{"formula": "WBaF6", "sg": "C2/m, No. 12", "xc": "HSE", "high-frequency dielectric constant": 2.40, "index of refraction (n)": 1.55, "n_max − n_min": 0.045, "R (below Eg)": 0.046, "αe [Å³ per formula unit]": 9.16}